[r2SCAN+rVV10] Cu₃(SeO₃)₂F₂ in C2/m (remark: elastically unstable): elastic stiffness C11 = 138 GPa, elastic stiffness C12 = 42.8 GPa, elastic stiffness C13 = 41.9 GPa, elastic stiffness C22 = 198 GPa, elastic stiffness C23 = 30.4 GPa, elastic stiffness C33 = 59.2 GPa
[r2SCAN+rVV10 shifted to the HSE06 gap] C10H18Cl4CoN2O2 in P-1: threshold energy for direct absorption of 1 per micrometer = 4.59 eV, theoretical blueshift of the absorption onset from the bandgap = 0.01 eV, threshold energy for direct absorption of 10 per micrometer = 6.45 eV, direct absorption coefficient at 589 nm = 0.00 per μm, ideal PCE at 0.5 μm absorber thickness (direct transitions only) = 0.0 %
[r2SCAN] Pt₇In₃ in C2/m: 5d-projected local density of states at the Fermi level per eV per platinum atom = 0.54, 5s-projected local density of states at the Fermi level per eV per indium atom = 0.069, 5p-projected local density of states at the Fermi level per eV per indium atom = 0.19
[r2SCAN+rVV10] Ba₂Pd₃SnSb₄ in P4̄m2: V/N = 25.7 A^3/atom